First-principles data

Calculations on ZrPbO4 (No. 109) with DFT-PBEsol yield an incompressibility of 171 GPa.